DFT results

Task: estimate the DFT-r2SCAN result for Al2In2Sb3N [Cmm2, No. 35].
Answer: mean distance from Al to its nearest neighbour 1.921 Å